Relaxed structures from a DFT study of interstitial Co in Ta2O5 (C2/c)

They can include metastable forms and reference structures, such as a clean host or a free molecule. Learned potentials proposed many of the starting structures, and made any amorphous part.

A periodic cell (CoO50Ta20, charge +4, net moment 1 μB), relaxed in HSE06 with forces of up to 0.13 eV/Å left:
71
Lattice="6.4114 -7.3006 0.0282 -7.7548 -2.4335 5.341 -5.068 -7.3006 -5.3974" pbc="T T T"
Ta -0.79 -13.417 -4.092
O -5.391 -6.779 -4.063
Ta -3.611 -10.884 -4.006
Ta -3.591 -6.276 -3.869
O -1.776 -14.92 -3.379
O -1.768 -10.059 -3.382
O 2.025 -11.768 -3.017
O -4.257 -9.415 -2.884
O -0.792 -12.418 -2.559
O -7.191 -10.006 -2.634
O -0.792 -7.545 -2.619
O -3.294 -11.811 -2.096
O 3.118 -9.349 -1.992
O -3.318 -6.904 -2.033
Ta -1.428 -10.909 -1.45
Ta -7.826 -8.563 -1.507
Ta -1.391 -6.034 -1.472
Ta -4.133 -13.374 -1.425
O -6.082 -7.823 -1.379
Ta 2.141 -10.905 -1.278
O 0.35 -10.262 -1.317
Ta -4.315 -8.533 -1.267
O 0.359 -5.336 -1.329
O -6.066 -12.797 -1.162
Ta 2.116 -6.053 -1.186
O -2.545 -14.294 -0.718
O -8.857 -11.838 -0.748
O -2.456 -9.365 -0.716
O 4.014 -6.883 -0.678
O -2.453 -4.504 -0.745
O -4.964 -10.009 -0.186
O -4.941 -5.151 -0.246
O 1.464 -2.687 -0.195
O -5.078 -14.779 -0.062
O 1.499 -7.543 -0.128
O -1.669 -11.92 0.083
O -7.839 -9.504 0.074
O -1.44 -6.998 0.097
O -1.425 -2.13 0.112
O -7.62 -14.161 0.221
Co -6.02 -13.427 0.612
O -10.353 -10.081 0.584
O -3.954 -7.631 0.64
O 2.565 -5.138 0.646
O -3.951 -2.785 0.591
O -4.255 -12.588 0.687
Ta -8.506 -10.973 1.185
Ta -2.071 -8.472 1.182
Ta -8.545 -6.115 1.226
Ta -2.052 -3.635 1.17
O -6.693 -11.786 1.294
O -0.327 -9.234 1.275
O -6.78 -6.772 1.265
Ta -5.003 -6.097 1.31
O -0.305 -4.34 1.34
Ta 1.443 -8.588 1.399
Ta -4.911 -10.768 1.483
O -3.138 -10.052 1.963
O -9.583 -7.645 1.959
O -3.073 -5.205 1.985
O -5.598 -4.608 2.447
O -5.716 -9.404 2.518
O 0.742 -7.044 2.479
O -8.577 -5.105 2.74
O -2.096 -7.575 2.795
O -4.594 -6.946 3.338
O -4.623 -2.088 3.292
Ta -2.882 -6.061 3.75
Ta -2.75 -10.892 3.923
O -0.977 -10.239 3.98
Ta -5.625 -3.654 4.004

A periodic cell (CoO50Ta20, charge +3), relaxed in HSE06 with forces of up to 0.15 eV/Å left:
71
Lattice="6.4114 -7.3006 0.0282 -7.7548 -2.4335 5.341 -5.068 -7.3006 -5.3974" pbc="T T T"
Ta -0.781 -13.404 -4.107
O -5.396 -6.772 -4.051
Ta -3.619 -10.901 -4.002
Ta -3.596 -6.228 -3.925
O -1.781 -14.922 -3.388
O -1.774 -10.059 -3.386
O 2.055 -11.762 -3.001
O -4.265 -9.43 -2.876
O -0.792 -12.417 -2.566
O -7.191 -10.004 -2.632
O -0.79 -7.545 -2.618
O -3.291 -11.819 -2.084
O 3.118 -9.351 -1.991
O -3.309 -6.905 -2.049
Ta -1.432 -10.912 -1.454
Ta -7.825 -8.55 -1.508
Ta -1.405 -6.045 -1.475
Ta -4.147 -13.388 -1.405
O -6.078 -7.822 -1.383
Ta 2.138 -10.911 -1.279
O 0.347 -10.267 -1.322
Ta -4.303 -8.506 -1.286
O 0.349 -5.344 -1.339
O -6.057 -12.784 -1.183
Ta 2.109 -6.049 -1.203
O -8.86 -11.829 -0.754
O -2.511 -14.281 -0.725
O -2.457 -9.365 -0.726
O 3.998 -6.898 -0.679
O -2.46 -4.511 -0.743
O -4.958 -9.991 -0.182
O -4.937 -5.151 -0.238
O 1.464 -2.689 -0.182
O -5.034 -14.819 -0.104
O 1.489 -7.549 -0.137
O -1.636 -11.907 0.089
O -7.847 -9.492 0.069
O -1.445 -7.009 0.088
O -1.438 -2.153 0.111
O -7.687 -14.205 0.185
Co -5.98 -13.394 0.63
O -10.357 -10.081 0.589
O -3.949 -7.63 0.637
O -3.951 -2.787 0.6
O -4.207 -12.573 0.685
O 2.531 -5.154 0.655
Ta -8.511 -10.971 1.183
Ta -2.078 -8.486 1.192
Ta -8.532 -6.108 1.222
Ta -2.076 -3.666 1.195
O -6.712 -11.741 1.303
O -0.326 -9.225 1.284
O -6.764 -6.757 1.281
Ta -4.975 -6.085 1.331
O -0.315 -4.347 1.344
Ta 1.449 -8.578 1.393
Ta -4.92 -10.79 1.46
O -9.571 -7.641 1.947
O -3.137 -10.05 1.963
O -3.101 -5.206 1.98
O -5.698 -9.407 2.517
O 0.749 -7.043 2.482
O -5.614 -4.598 2.458
O -8.573 -5.106 2.742
O -2.1 -7.554 2.779
O -4.594 -6.948 3.342
O -4.626 -2.085 3.296
Ta -2.856 -6.088 3.844
Ta -2.766 -10.912 3.936
O -0.989 -10.246 3.991
Ta -5.634 -3.648 4.015

A periodic cell (CoO50Ta20, charge +1, net moment 2 μB), relaxed in HSE06 with forces of up to 0.27 eV/Å left:
71
Lattice="6.4114 -7.3006 0.0282 -7.7548 -2.4335 5.341 -5.068 -7.3006 -5.3974" pbc="T T T"
Ta -0.79 -13.409 -4.115
Ta -3.621 -10.947 -3.975
O -5.41 -6.778 -4.049
Ta -3.628 -6.143 -3.939
O -1.789 -14.942 -3.376
O -1.795 -10.073 -3.372
O 2.103 -11.878 -2.818
O -4.286 -9.476 -2.835
O -0.786 -12.427 -2.567
O -7.196 -10.007 -2.6
O -0.804 -7.551 -2.567
O -3.279 -11.836 -2.035
O 3.125 -9.392 -1.981
O -3.296 -6.96 -2.03
Ta -7.843 -8.53 -1.477
O -6.068 -12.708 -1.365
Ta -1.441 -10.942 -1.432
O -6.075 -7.839 -1.364
Ta -1.44 -6.066 -1.429
Ta -4.222 -13.391 -1.32
O 0.336 -10.259 -1.322
Ta -4.297 -8.518 -1.273
O 0.333 -5.385 -1.33
Ta 2.112 -10.923 -1.213
Ta 2.112 -6.065 -1.236
O -2.462 -14.265 -0.714
O -8.874 -11.829 -0.734
O -2.46 -9.398 -0.694
O 3.966 -6.945 -0.664
O -2.46 -4.527 -0.69
O -4.947 -14.926 -0.179
O -4.955 -10.022 -0.154
O -4.953 -5.15 -0.165
O 1.471 -7.572 -0.126
O 1.456 -2.703 -0.139
O -7.828 -14.302 0.129
O -1.499 -11.914 0.118
O -7.887 -9.468 0.092
O -1.466 -7.036 0.121
O -1.46 -2.17 0.127
O -10.386 -10.096 0.631
Co -5.983 -13.357 0.694
O -3.982 -12.548 0.689
O -3.959 -7.654 0.661
O 2.473 -5.201 0.687
O -3.959 -2.79 0.657
Ta -8.577 -10.947 1.22
Ta -2.112 -8.531 1.243
Ta -8.527 -6.11 1.237
Ta -2.095 -3.676 1.239
O -0.34 -9.224 1.328
O -6.751 -6.793 1.31
O -0.329 -4.355 1.345
O -6.79 -11.623 1.352
Ta -4.955 -10.924 1.435
Ta 1.435 -8.545 1.424
Ta -4.976 -6.112 1.393
O -3.141 -10.074 1.994
O -9.559 -7.643 1.965
O -3.129 -5.214 1.992
O -5.649 -9.457 2.54
O 0.768 -7.045 2.527
O -5.634 -4.615 2.513
O -2.127 -7.568 2.803
O -8.541 -5.131 2.777
O -4.618 -6.962 3.348
O -4.631 -2.101 3.333
Ta -2.787 -10.939 3.941
Ta -2.803 -6.064 3.899
O -1.009 -10.265 4.016
Ta -5.643 -3.645 4.06

A periodic cell (CoO50Ta20, charge -1), relaxed in HSE06 with forces of up to 0.12 eV/Å left:
71
Lattice="6.4114 -7.3006 0.0282 -7.7548 -2.4335 5.341 -5.068 -7.3006 -5.3974" pbc="T T T"
Ta -0.751 -13.347 -4.089
O -5.394 -6.789 -4.066
Ta -3.615 -6.128 -4.003
Ta -3.599 -10.984 -3.934
O -1.727 -14.951 -3.369
O -1.781 -10.074 -3.368
O -4.331 -9.476 -2.877
O 2.199 -11.954 -2.831
O -7.167 -10.022 -2.61
O -0.776 -7.615 -2.605
O -0.758 -12.408 -2.543
O -3.258 -11.789 -1.983
O 3.154 -9.428 -1.994
O -3.287 -6.995 -2.045
O 0.456 -10.244 -1.53
Ta -7.859 -8.542 -1.451
O -6.044 -12.728 -1.409
Ta -1.392 -10.84 -1.367
O -6.111 -7.799 -1.383
Ta -1.428 -6.146 -1.446
Ta -4.239 -13.355 -1.279
Ta 2.159 -10.965 -1.279
Ta -4.339 -8.497 -1.323
Ta 2.132 -6.098 -1.253
O 0.341 -5.441 -1.337
O -8.858 -11.873 -0.759
O -2.573 -9.36 -0.798
O -2.444 -14.305 -0.67
O 3.964 -6.981 -0.661
O -2.41 -4.6 -0.69
O -4.935 -14.881 -0.172
O -4.972 -10.009 -0.154
O -4.953 -5.143 -0.155
O 1.476 -7.604 -0.129
O 1.495 -2.753 -0.128
O -7.858 -14.352 0.08
O -1.416 -12.057 0.109
O -7.832 -9.499 0.098
O -1.414 -7.153 0.075
O -1.436 -2.207 0.109
O -10.346 -10.104 0.6
O -3.986 -7.668 0.619
O -3.892 -2.814 0.636
O -3.93 -12.526 0.681
O 2.467 -5.232 0.703
Co -0.591 -10.619 0.934
Ta -2.081 -8.707 1.123
Ta -8.509 -11.027 1.177
Ta -2.086 -3.694 1.236
O -6.735 -11.688 1.272
O -6.721 -6.823 1.348
Ta -8.514 -6.178 1.256
O -0.304 -4.381 1.339
Ta -4.96 -10.984 1.395
Ta 1.582 -8.523 1.446
Ta -4.931 -6.158 1.383
O -0.224 -8.999 1.675
O -9.511 -7.712 1.95
O -3.216 -10.106 2.032
O -3.135 -5.23 1.978
O -5.689 -4.544 2.43
O -5.665 -9.514 2.552
O 0.933 -6.969 2.562
O -2.174 -7.635 2.767
O -8.539 -5.165 2.784
O -4.666 -6.965 3.328
O -4.573 -2.135 3.356
Ta -2.713 -6.197 3.839
Ta -2.776 -10.946 3.936
O -7.391 -3.023 4.034
Ta -5.59 -3.708 4.086

A periodic cell (CoO50Ta20, charge +2, net moment 1 μB), relaxed in HSE06 with forces of up to 0.12 eV/Å left:
71
Lattice="6.4114 -7.3006 0.0282 -7.7548 -2.4335 5.341 -5.068 -7.3006 -5.3974" pbc="T T T"
Ta -0.801 -13.425 -4.104
Ta -3.619 -10.939 -3.978
O -5.409 -6.78 -4.038
Ta -3.606 -6.216 -3.911
O -1.798 -14.95 -3.369
O -1.78 -10.075 -3.381
O 2.073 -11.819 -2.903
O -4.274 -9.46 -2.841
O -0.795 -12.421 -2.572
O -7.201 -10.017 -2.6
O -0.799 -7.556 -2.585
O -3.288 -11.831 -2.038
O 3.132 -9.382 -1.977
O -3.308 -6.932 -2.027
Ta -7.843 -8.55 -1.48
Ta -1.432 -10.931 -1.43
O -6.084 -7.836 -1.371
Ta -1.421 -6.053 -1.448
Ta -4.18 -13.392 -1.346
O 0.346 -10.257 -1.318
Ta -4.304 -8.517 -1.269
O 0.341 -5.366 -1.33
O -6.075 -12.777 -1.197
Ta 2.126 -10.923 -1.23
Ta 2.11 -6.064 -1.211
O -2.498 -14.281 -0.706
O -8.865 -11.832 -0.732
O -2.461 -9.39 -0.7
O 3.961 -6.95 -0.66
O -2.457 -4.521 -0.708
O -4.965 -10.003 -0.157
O -4.946 -5.157 -0.2
O -5 -14.843 -0.079
O 1.46 -7.568 -0.121
O 1.459 -2.706 -0.146
O -7.872 -14.319 0.106
O -1.512 -11.92 0.107
O -7.863 -9.494 0.093
O -1.455 -7.027 0.106
O -1.448 -2.169 0.14
O -10.368 -10.096 0.624
O -3.961 -2.79 0.639
Co -6.04 -13.413 0.71
O -4.011 -12.515 0.698
O -3.959 -7.646 0.655
O 2.462 -5.206 0.693
Ta -8.528 -10.971 1.215
Ta -2.094 -8.506 1.22
Ta -8.543 -6.099 1.243
Ta -2.093 -3.683 1.232
O -0.337 -9.232 1.321
O -6.765 -6.781 1.295
O -6.725 -11.705 1.351
Ta 1.44 -8.567 1.418
Ta -4.988 -6.107 1.366
O -0.329 -4.359 1.365
Ta -4.902 -10.852 1.457
O -3.132 -10.058 1.997
O -9.562 -7.645 1.973
O -3.125 -5.215 1.986
O -5.671 -9.447 2.541
O 0.755 -7.051 2.531
O -5.63 -4.613 2.495
O -2.11 -7.554 2.787
O -8.541 -5.12 2.779
O -4.622 -6.965 3.342
O -4.635 -2.102 3.332
Ta -2.847 -6.086 3.871
Ta -2.775 -10.934 3.96
O -0.998 -10.256 4.027
Ta -5.638 -3.655 4.047

A periodic cell (CoO50Ta20, charge +2, net moment 3 μB), relaxed in HSE06 with forces of up to 0.20 eV/Å left:
71
Lattice="6.4114 -7.3006 0.0282 -7.7548 -2.4335 5.341 -5.068 -7.3006 -5.3974" pbc="T T T"
Ta -0.795 -13.436 -4.107
Ta -3.614 -10.935 -3.979
O -5.404 -6.78 -4.044
Ta -3.59 -6.23 -3.923
O -1.797 -14.948 -3.371
O -1.769 -10.075 -3.385
O -4.268 -9.456 -2.852
O 2.105 -11.892 -2.819
O -0.785 -12.419 -2.582
O -7.196 -10.013 -2.59
O -0.795 -7.548 -2.58
O -3.288 -11.835 -2.041
O 3.129 -9.378 -1.973
O -3.29 -6.947 -2.025
Ta -7.843 -8.539 -1.481
Ta -4.201 -13.392 -1.352
Ta -1.432 -10.93 -1.436
O -6.081 -7.828 -1.377
Ta -1.418 -6.044 -1.449
O -6.083 -12.786 -1.258
O 0.347 -10.265 -1.331
Ta -4.304 -8.51 -1.279
O 0.343 -5.361 -1.324
Ta 2.134 -10.919 -1.213
Ta 2.108 -6.059 -1.203
O -2.506 -14.272 -0.711
O -8.854 -11.831 -0.738
O -2.456 -9.39 -0.706
O 3.968 -6.949 -0.66
O -2.449 -4.519 -0.691
O -4.956 -9.999 -0.169
O -4.953 -5.147 -0.173
O 1.467 -2.714 -0.153
O -4.984 -14.861 -0.077
O 1.466 -7.575 -0.126
O -7.853 -14.317 0.101
O -1.538 -11.914 0.105
O -7.877 -9.469 0.094
O -1.444 -7.023 0.109
O -1.441 -2.167 0.146
O -10.364 -10.113 0.618
O -3.957 -7.648 0.649
O -4.074 -12.537 0.71
O 2.472 -5.205 0.689
O -3.949 -2.791 0.658
Co -6.183 -13.435 0.8
Ta -8.534 -10.951 1.216
Ta -2.081 -8.502 1.206
Ta -8.563 -6.096 1.235
Ta -2.082 -3.681 1.242
O -6.723 -11.621 1.343
O -0.332 -9.242 1.314
O -6.786 -6.779 1.289
Ta 1.439 -8.568 1.418
Ta -5.007 -6.125 1.368
O -0.321 -4.358 1.366
Ta -4.882 -10.822 1.459
O -3.119 -10.061 1.991
O -9.558 -7.651 1.974
O -3.126 -5.215 1.982
O -5.658 -9.422 2.538
O 0.752 -7.054 2.525
O -5.632 -4.622 2.495
O -2.114 -7.567 2.781
O -8.554 -5.123 2.775
O -4.621 -6.966 3.341
O -4.633 -2.103 3.33
Ta -2.84 -6.073 3.839
Ta -2.771 -10.939 3.964
O -0.994 -10.267 4.027
Ta -5.633 -3.661 4.043

A periodic cell (CoO50Ta20, charge +5, net moment 2 μB), relaxed in DD-RSH-CAM with forces of up to 0.14 eV/Å left:
71
Lattice="6.4114 -7.3006 0.0282 -7.7548 -2.4335 5.341 -5.068 -7.3006 -5.3974" pbc="T T T"
O 1.028 -13.978 -4.103
Ta -0.859 -13.499 -4.05
Ta -3.595 -10.861 -3.979
Ta -3.573 -6.398 -3.728
O -1.751 -10.071 -3.361
O -1.803 -14.969 -3.327
O 2.066 -11.824 -2.928
O -4.237 -9.402 -2.866
O -0.805 -12.423 -2.582
O -7.216 -10.029 -2.603
O -0.831 -7.527 -2.578
O -3.287 -11.802 -2.094
O 3.114 -9.37 -1.994
O -3.347 -6.961 -1.952
Ta -7.865 -8.594 -1.476
Ta -4.151 -13.321 -1.43
Ta -1.412 -10.917 -1.431
O -6.107 -7.887 -1.368
Ta -1.366 -6.019 -1.428
O 0.36 -10.294 -1.305
O 0.372 -5.357 -1.295
Ta 2.146 -10.917 -1.186
Ta -4.357 -8.616 -1.197
Ta 2.144 -6.047 -1.153
O -6.085 -12.91 -1.134
O -2.603 -14.309 -0.701
O -8.819 -11.885 -0.708
O -2.466 -9.402 -0.672
O -2.438 -4.499 -0.709
O 4.009 -6.904 -0.648
O -4.986 -10.078 -0.159
O -4.946 -5.16 -0.2
O 1.486 -2.713 -0.181
O -4.955 -14.914 -0.068
O 1.513 -7.53 -0.084
O -1.631 -11.949 0.073
O -7.894 -9.51 0.105
O -1.458 -6.997 0.119
O -1.422 -2.102 0.128
O -7.763 -14.245 0.196
O -10.37 -10.148 0.631
O -3.952 -2.773 0.606
O -4.174 -12.595 0.677
O -3.987 -7.663 0.656
O 2.571 -5.156 0.679
Co -6.019 -13.406 0.816
Ta -8.513 -10.956 1.237
Ta -2.089 -8.46 1.186
Ta -8.615 -6.095 1.216
Ta -2.022 -3.581 1.167
O -0.35 -9.221 1.281
O -6.842 -6.776 1.252
Ta -5.084 -6.145 1.32
O -6.711 -11.709 1.367
Ta 1.403 -8.585 1.425
O -0.295 -4.301 1.369
Ta -4.902 -10.769 1.557
O -3.066 -5.19 1.94
O -3.136 -10.053 2.005
O -9.638 -7.677 1.975
O -5.686 -9.389 2.548
O 0.75 -7.054 2.515
O -5.575 -4.655 2.486
O -8.606 -5.117 2.745
O -2.112 -7.586 2.812
O -4.584 -6.947 3.323
O -4.638 -2.124 3.304
Ta -2.872 -5.988 3.621
Ta -2.732 -10.892 3.916
O -0.962 -10.284 3.984
Ta -5.614 -3.691 4.029

A periodic cell (CoO50Ta20, charge +4, net moment 1 μB), relaxed in DD-RSH-CAM with forces of up to 0.19 eV/Å left:
71
Lattice="6.4114 -7.3006 0.0282 -7.7548 -2.4335 5.341 -5.068 -7.3006 -5.3974" pbc="T T T"
Ta -0.782 -13.408 -4.111
Ta -3.604 -10.864 -3.996
O -5.389 -6.756 -4.04
Ta -3.59 -6.295 -3.82
O -1.779 -14.905 -3.377
O -1.77 -10.041 -3.379
O 2.06 -11.767 -3.022
O -4.252 -9.424 -2.86
O -7.202 -9.988 -2.659
O -0.799 -12.399 -2.593
O -0.812 -7.521 -2.635
O -3.282 -11.812 -2.112
O 3.108 -9.357 -2.012
O -3.322 -6.918 -2.026
Ta -1.428 -10.913 -1.463
Ta -7.82 -8.565 -1.537
Ta -1.378 -6.033 -1.481
Ta -4.117 -13.364 -1.432
O -6.079 -7.851 -1.372
Ta 2.151 -10.901 -1.26
O 0.354 -10.305 -1.323
O 0.36 -5.349 -1.322
Ta -4.321 -8.557 -1.241
O -6.047 -12.827 -1.139
Ta 2.112 -6.059 -1.149
O -2.544 -14.291 -0.722
O -8.863 -11.831 -0.741
O -2.457 -9.38 -0.708
O 4.007 -6.907 -0.669
O -2.46 -4.518 -0.735
O -4.96 -10.012 -0.165
O -4.927 -5.149 -0.233
O 1.476 -2.673 -0.173
O -5.028 -14.835 -0.106
O 1.497 -7.541 -0.123
O -7.876 -9.492 0.046
O -1.685 -11.935 0.057
O -1.451 -7.017 0.069
O -1.452 -2.165 0.08
O -7.677 -14.218 0.16
O -10.376 -10.055 0.573
O -3.951 -7.629 0.634
O 2.541 -5.142 0.644
O -3.963 -2.776 0.567
Co -6.018 -13.399 0.652
O -4.263 -12.597 0.667
Ta -8.499 -10.953 1.173
Ta -2.069 -8.467 1.171
Ta -8.523 -6.122 1.214
Ta -2.058 -3.667 1.174
O -6.715 -11.689 1.32
O -0.323 -9.208 1.275
O -6.76 -6.739 1.275
Ta -4.975 -6.08 1.317
O -0.307 -4.31 1.345
Ta 1.443 -8.585 1.408
Ta -4.92 -10.743 1.519
O -3.14 -10.042 1.973
O -9.578 -7.639 1.972
O -3.088 -5.192 1.986
O -5.69 -9.379 2.533
O 0.751 -7.05 2.49
O -5.594 -4.617 2.468
O -8.595 -5.099 2.707
O -2.094 -7.537 2.757
O -4.629 -2.094 3.268
O -4.58 -6.952 3.35
Ta -2.891 -6.108 3.802
Ta -2.743 -10.908 3.923
O -0.977 -10.275 3.985
Ta -5.612 -3.663 4.012

A periodic cell (CoO50Ta20, charge +4, net moment 5 μB), relaxed in DD-RSH-CAM with forces of up to 0.17 eV/Å left:
71
Lattice="6.4114 -7.3006 0.0282 -7.7548 -2.4335 5.341 -5.068 -7.3006 -5.3974" pbc="T T T"
Ta -0.804 -13.385 -4.135
O -5.367 -6.704 -4.111
Ta -3.599 -10.851 -4.015
Ta -3.572 -6.371 -3.75
O -1.778 -14.898 -3.382
O -1.76 -10.038 -3.39
O 2.066 -11.808 -2.955
O -4.241 -9.395 -2.88
O -0.793 -12.39 -2.608
O -7.21 -9.983 -2.642
O -0.823 -7.507 -2.633
O -3.275 -11.777 -2.12
O 3.119 -9.37 -2.018
O -3.327 -6.947 -1.975
Ta -1.405 -10.899 -1.467
Ta -7.842 -8.54 -1.53
Ta -1.367 -6.019 -1.465
Ta -4.141 -13.292 -1.449
O -6.086 -7.853 -1.378
O 0.369 -10.281 -1.328
O 0.369 -5.347 -1.333
O -6.053 -12.859 -1.169
Ta 2.156 -10.906 -1.223
Ta -4.344 -8.598 -1.22
Ta 2.126 -6.065 -1.184
O -8.85 -11.818 -0.752
O -2.577 -14.274 -0.724
O -2.456 -9.384 -0.704
O 3.994 -6.922 -0.683
O -2.446 -4.51 -0.728
O -4.974 -10.06 -0.181
O -4.927 -5.148 -0.218
O 1.476 -2.683 -0.201
O -4.969 -14.887 -0.091
O 1.494 -7.54 -0.132
O -1.626 -11.927 0.043
O -7.764 -14.233 0.123
O -7.89 -9.473 0.05
O -1.442 -7.002 0.079
O -1.442 -2.162 0.092
O -10.372 -10.11 0.602
O -3.966 -7.649 0.633
O 2.523 -5.153 0.643
O -3.951 -2.767 0.591
Co -6.066 -13.419 0.744
O -4.176 -12.587 0.651
Ta -8.5 -10.94 1.173
Ta -2.071 -8.463 1.17
Ta -8.564 -6.09 1.191
Ta -2.058 -3.655 1.197
O -6.711 -11.694 1.332
O -0.323 -9.196 1.278
O -6.793 -6.733 1.254
Ta -5.004 -6.1 1.326
Ta 1.441 -8.56 1.408
O -0.299 -4.297 1.362
Ta -4.879 -10.782 1.518
O -9.622 -7.649 1.949
O -3.128 -10.046 1.971
O -3.095 -5.195 1.973
O -5.679 -9.406 2.52
O 0.765 -7.029 2.496
O -5.594 -4.616 2.464
O -8.598 -5.099 2.709
O -2.107 -7.55 2.757
O -4.594 -6.954 3.325
O -4.628 -2.083 3.274
Ta -2.884 -6.089 3.787
Ta -2.732 -10.915 3.93
O -0.969 -10.268 3.986
Ta -5.604 -3.657 4.005

A periodic cell (CoO50Ta20, charge +3), relaxed in DD-RSH-CAM with forces of up to 0.16 eV/Å left:
71
Lattice="6.4114 -7.3006 0.0282 -7.7548 -2.4335 5.341 -5.068 -7.3006 -5.3974" pbc="T T T"
Ta -0.776 -13.396 -4.117
Ta -3.617 -10.898 -3.994
O -5.391 -6.748 -4.048
Ta -3.588 -6.23 -3.923
O -1.777 -14.908 -3.381
O -1.773 -10.052 -3.381
O 2.057 -11.758 -2.999
O -4.249 -9.439 -2.857
O -7.209 -9.992 -2.656
O -0.806 -12.407 -2.585
O -0.8 -7.538 -2.641
O -3.294 -11.831 -2.09
O -3.31 -6.911 -2.059
O 3.117 -9.355 -1.994
Ta -1.436 -10.916 -1.462
Ta -7.83 -8.557 -1.519
Ta -1.408 -6.047 -1.486
Ta -4.151 -13.394 -1.399
O -6.08 -7.853 -1.385
Ta 2.141 -10.915 -1.281
O 0.345 -10.299 -1.323
Ta -4.301 -8.51 -1.279
O 0.35 -5.375 -1.338
O -6.059 -12.812 -1.162
Ta 2.113 -6.052 -1.191
O -2.522 -14.287 -0.718
O -8.859 -11.84 -0.748
O -2.458 -9.374 -0.716
O 4.001 -6.904 -0.671
O -2.461 -4.517 -0.744
O -4.946 -9.975 -0.164
O -4.921 -5.139 -0.215
O 1.479 -2.681 -0.162
O -5.034 -14.799 -0.066
O 1.505 -7.538 -0.118
O -7.86 -9.507 0.047
O -1.654 -11.921 0.067
O -1.461 -7.018 0.065
O -1.455 -2.162 0.091
O -7.68 -14.201 0.183
Co -5.986 -13.39 0.639
O -10.353 -10.078 0.582
O -3.95 -7.62 0.63
O 2.532 -5.149 0.648
O -3.956 -2.776 0.588
O -4.234 -12.566 0.687
Ta -8.505 -10.973 1.176
Ta -2.079 -8.479 1.183
Ta -8.534 -6.105 1.218
Ta -2.083 -3.664 1.186
O -6.705 -11.743 1.291
O -0.324 -9.192 1.281
O -6.765 -6.725 1.279
Ta -4.97 -6.079 1.338
O -0.318 -4.312 1.334
Ta 1.453 -8.573 1.401
Ta -4.913 -10.782 1.466
O -3.14 -10.041 1.97
O -9.568 -7.636 1.956
O -3.096 -5.199 1.989
O -5.686 -9.417 2.537
O 0.76 -7.051 2.5
O -5.596 -4.612 2.48
O -8.591 -5.096 2.721
O -2.11 -7.543 2.758
O -4.587 -6.956 3.345
O -4.625 -2.094 3.288
Ta -2.856 -6.097 3.837
Ta -2.768 -10.915 3.929
O -0.988 -10.282 3.99
Ta -5.627 -3.653 4.022

A periodic cell (CoO50Ta20, charge +3, net moment 4 μB), relaxed in DD-RSH-CAM with forces of up to 0.17 eV/Å left:
71
Lattice="6.4114 -7.3006 0.0282 -7.7548 -2.4335 5.341 -5.068 -7.3006 -5.3974" pbc="T T T"
Ta -0.791 -13.405 -4.128
O -5.393 -6.732 -4.057
Ta -3.61 -10.902 -3.998
Ta -3.581 -6.246 -3.909
O -1.782 -14.916 -3.375
O -1.766 -10.048 -3.391
O 2.074 -11.816 -2.904
O -4.246 -9.436 -2.864
O -0.8 -12.393 -2.608
O -7.206 -9.992 -2.637
O -0.802 -7.53 -2.637
O -3.29 -11.826 -2.089
O -3.3 -6.922 -2.05
O 3.129 -9.362 -1.993
Ta -1.423 -10.915 -1.467
Ta -7.836 -8.545 -1.513
Ta -1.407 -6.026 -1.489
Ta -4.165 -13.372 -1.395
O -6.081 -7.847 -1.391
O 0.353 -10.283 -1.333
Ta -4.305 -8.514 -1.283
O 0.351 -5.374 -1.346
O -6.078 -12.826 -1.249
Ta 2.149 -10.902 -1.244
Ta 2.111 -6.065 -1.2
O -8.853 -11.833 -0.755
O -2.528 -14.282 -0.715
O -2.454 -9.377 -0.72
O 3.995 -6.924 -0.672
O -2.451 -4.511 -0.722
O -4.951 -9.979 -0.174
O -4.931 -5.132 -0.2
O 1.485 -2.69 -0.166
O 1.499 -7.549 -0.121
O -5.021 -14.786 -0.034
O -7.777 -14.243 0.129
O -1.601 -11.915 0.061
O -7.862 -9.495 0.055
O -1.449 -7.009 0.064
O -1.444 -2.159 0.105
O -10.352 -10.086 0.588
O -3.952 -7.624 0.618
O 2.504 -5.17 0.649
O -3.947 -2.773 0.612
Co -6.106 -13.398 0.714
O -4.154 -12.519 0.679
Ta -8.522 -10.947 1.176
Ta -2.065 -8.468 1.158
Ta -8.55 -6.084 1.203
Ta -2.075 -3.656 1.2
O -6.698 -11.72 1.301
O -0.321 -9.2 1.281
O -6.783 -6.736 1.264
Ta -4.995 -6.099 1.329
O -0.315 -4.312 1.338
Ta 1.452 -8.566 1.41
Ta -4.847 -10.768 1.462
O -3.117 -10.037 1.968
O -9.569 -7.63 1.963
O -3.107 -5.199 1.973
O -5.678 -9.431 2.536
O 0.765 -7.057 2.515
O -5.603 -4.623 2.478
O -2.119 -7.556 2.744
O -8.579 -5.095 2.724
O -4.604 -6.968 3.322
O -4.624 -2.099 3.293
Ta -2.872 -6.088 3.785
Ta -2.756 -10.923 3.939
O -0.979 -10.283 4.001
Ta -5.618 -3.665 4.018
